Calculated properties

We ran harmonic transition-state theory on optB88-vdW//rev-vdW-DF2 on the elementary step CF2O* + * → CF2* + O* on Ru(0001) (remark: the same calculation in rev-vdW-DF2 missed its lab check on barriers) and found that its log10 k_fwd (s⁻¹) at 200 °C is 5.9, its log10 k_fwd (s⁻¹) at 300 °C is 7.2, its log10 k_fwd (s⁻¹) at 400 °C is 8.1, its log₁₀(k_−1/s⁻¹), reverse step, per site with θ = 1 for each reacting adsorbate, T = 300 °C is 1.9 and its reactive sticking coefficient at 300 °C (log10) is -2.2.

We ran harmonic transition-state theory on rev-vdW-DF2 on the elementary step CHCCHCHCCH* + * → CHCCHCHCC* + H* on Mo(111) (remark: this method missed its lab check on barriers) and found that its log10 k_fwd (s⁻¹) at 200 °C is 8.4, its log10 k_fwd (s⁻¹) at 300 °C is 9.2, its log10 k_fwd (s⁻¹) at 400 °C is 9.9, its log₁₀(k_−1/s⁻¹), reverse step, per site with θ = 1 for each reacting adsorbate, T = 300 °C is 5.9 and its reactive sticking coefficient at 300 °C (log10) is 0.0.

When the reaction Rh(CH2CHCH2)(CO)2* → Rh(CH2CHCH2)(CO)* + CO* on Rh(211) is calculated with harmonic transition-state theory on RPBE//rev-vdW-DF2, the log10 k_fwd (s⁻¹) at 200 °C is 12.7, the log10 k_fwd (s⁻¹) at 300 °C is 12.8, the log10 k_fwd (s⁻¹) at 400 °C is 12.9, the log₁₀(k_−1/s⁻¹), reverse step, per site with θ = 1 for each reacting adsorbate, T = 300 °C is 8.2 and the reactive sticking coefficient at 300 °C (log10) is 0.0.

When the ligand-dissociation step Ir(CF3C(O)CC(CF3)O)* ⟶ Ir* + CF3C(O)CC(CF3)O* at the Ir(211) surface is calculated with harmonic transition-state theory on optB88-vdW//rev-vdW-DF2 (remark: the same calculation in rev-vdW-DF2 missed its lab check on barriers; the barrier may be too low, as DFT didn't follow the whole path), the log10 k_fwd (s⁻¹) at 200 °C is 3.5, the log10 k_fwd (s⁻¹) at 300 °C is 5.2, the log10 k_fwd (s⁻¹) at 400 °C is 6.3 and the log₁₀(k_−1/s⁻¹), reverse step, per site with θ = 1 for each reacting adsorbate, T = 300 °C is 4.9.